First-principles data

DFT (PBEsol) run on Ag1 Mg2 Pt1 Sb2 in P-4m2 finished: polycrystalline longitudinal elastic wave velocity v_l = 4.123 km/s, speed of sound (shear waves, polycrystal) = 2.178 km/s, Θ_D (elastic) = 260.6 K
DFT (PBEsol) run on Hg2SnSiP4 in I-4 finished: direction-averaged hole mass m_h (harmonic mean) = 0.142 m_0, G_Hill = 35.53 GPa, Young's modulus (Voigt–Reuss–Hill average) = 91.97 GPa, second-order elastic constant C11 = 106.9 GPa, second-order elastic constant C12 = 57.22 GPa
optB88-vdW run on Ga1 Mg2 Rh4 Si1 in P4/mmm finished: DOS near E_F (about ±0.2 eV) = 0.197 states/eV per atom
hybrid DFT (HSE06) run on HfTiW in Imma (remark: doubtful: it includes the strain energy of another functional's geometry) finished: enthalpy of formation = 0.08 eV atom⁻¹
DD-RSH-CAM run on ordered Cd0.25Hg0.25Zn0.5Te in Cm, +2% uniaxial strain along [100], other dimensions held finished: calculated lowest direct band-gap energy E_dir = 1.328 eV
r2SCAN0 run on ZrAs2O6F2 in P-3m1 finished: calculated lowest direct band-gap energy E_dir = 7.049 eV
PET-OMAD-S (machine-learned potential) run on C1 Si2 Sn1 in Fmm2, -1.5% biaxial strain in the (010) plane (remark: without LO-TO splitting) finished: top zone-centre optical mode = 694 cm-1
GLLB-SC run on Cd2 Mg1 S3 in P3m1, +1.2% biaxial strain in the (0001) plane finished: m_e* = 0.21 m_0
hybrid DFT (HSE06) run on TiTaAl6 in P4/mmm finished: DOS near E_F (about ±0.2 eV) = 0.231 states/eV per atom
DFT (PBEsol) run on RuPdNi2Si2 in P4mm finished: second-order elastic constant C33 = 369.6 GPa, second-order elastic constant C44 = 94.28 GPa, Drude ħω_p (rms average over x, y and z) = 2.324 eV, Drude plasma frequency for light polarized in the basal plane = 2.104 eV, c-axis Drude plasma frequency = 2.712 eV, direction-averaged ρλ = 25.99 10⁻¹⁶ Ω m²
DFT (PBEsol) run on ordered Mg0.5Zn0.5S0.25Te0.75 in Pmm2, +3% uniaxial strain along [100] finished: calculated E_g = 1.15 eV
TASK run on As2 Ba1 Cd1 Sr1 in Cmc2_1, -2% biaxial strain in the (001) plane finished: calculated E_g = 1.62 eV
DFT (PBEsol) run on Ca3GeS4 in Pmm2 (remark: doubtful) finished: static ε_r = 39.7
DFT (PBEsol) run on Mo2 Nb4 Ru3 in P-3m1 finished: resistivity ρ at 300 K = 61.1 μΩ·cm
optB86b-vdW run on Nb3 Ni1 Pd2 Ti6 in Cmmm, +2.25% shear strain between [100] and [001] finished: calculated E_g = 0.00 eV
PET-MAD-S 1.6 (machine-learned potential) run on ordered Mg0.6Zn0.4S0.2Te0.8 in Cm, on the lattice of Cd3Zn2STe4 finished: minimum optical phonon frequency ω_min at the Γ point (imaginary modes negative) = 45.25 cm-1
DFT (PBEsol) run on Mg3Rh2Au in Cmmm finished: polycrystalline longitudinal elastic wave velocity v_l = 4.848 km/s, speed of sound (shear waves, polycrystal) = 2.698 km/s, Θ_D (elastic) = 360.4 K
PBEsol+DMFT run on Fe2 Y3 Zn1 in P4/mmm finished: long-time d-shell moment in the paramagnet (maximum over sites) = 1.276 Bohr magnetons, largest instantaneous d-shell magnetic moment = 2.068 Bohr magnetons, ratio of the quasiparticle effective mass to the band mass = 2.256
rev-vdW-DF2 run on Mg2 Pb3 S3 Se2 in R-3m finished: calculated lowest direct band-gap energy E_dir = 0.845 eV
DFT (r2SCAN) run on Al2 Ge2 O8 Sr1 in P-3 finished: mean atomic volume = 14.6 Å3/atom
PET-OMAD-S (machine-learned potential) run on Au2 Ba1 Sn2 in I4/mmm finished: second-order elastic constant C44 = 27.59 GPa, Poisson's ratio from the Hill-averaged bulk and shear moduli = 0.330, polycrystalline longitudinal elastic wave velocity v_l = 3.096 km/s, speed of sound (shear waves, polycrystal) = 1.559 km/s, Θ_D (elastic) = 176.4 K
DFT (LDA) run on Ge1 Hf1 O8 Sn2 in Imm2 finished: m_e* = 0.27 m_0
MACE-MPA-0 (machine-learned potential) run on CaMnRhP2 in I-4m2, -0.5% uniaxial strain along [100] finished: minimum optical phonon frequency ω_min at the Γ point (imaginary modes negative) = 143.8 cm-1
hybrid DFT (HSE06) run on N1 Ni3 Sn1 in Pm-3m finished: minimum optical phonon frequency ω_min at the Γ point (imaginary modes negative) = 67.36 cm-1
hybrid DFT (HSE06) run on Y4Bi3Sb in Cmmm finished: minimum optical phonon frequency ω_min at the Γ point (imaginary modes negative) = 51.81 cm-1
DFT (r2SCAN) run on Bi1 In4 Sb3 in I4mm, at 1 GPa finished: DOS near E_F (about ±0.2 eV) = 0.285 states/eV per atom
hybrid DFT (HSE06) run on InGa3N2As2 in R3m finished: DOS near E_F (about ±0.2 eV) = 0.128 states/eV per atom
DFT (PBEsol) run on ordered CdPbSe0.5Te1.5 in R3m (remark: without LO-TO splitting) finished: top zone-centre optical mode = 170 cm-1
r2SCAN+SOC run on C1 O1 V2 in P4/mmm (remark: not the ground state; doubtful) finished: net magnetic moment μ = 0.30 Bohr magnetons per atom
DFT (PBEsol) run on Au1 Cu1 Pd2 V6 in Amm2, -3% uniaxial strain along [001], other dimensions held (remark: without LO-TO splitting) finished: top zone-centre optical mode = 330 cm-1
DFT (r2SCAN) run on Au3 Cu1 in I4/mmm, +1.2% biaxial strain in the (100) plane finished: DOS near E_F (about ±0.2 eV) = 0.262 states/eV per atom, Fermi-surface average of v_F = 11.88 10⁵ m/s, strain energy per atom = 0.466 meV atom⁻¹, ⟨σ_∥⟩ (tension positive) = 0.278 GPa
hybrid DFT (HSE06) run on Co1 Ga1 Sc1 Zn1 in F-43m (remark: without LO-TO splitting) finished: top zone-centre optical mode = 276 cm-1